compound; theory; total energy relative to the hexagonal close-packed (A3) phase [meV/atom]
bcc Ag; SevenNet-0 (machine-learned potential); 28.62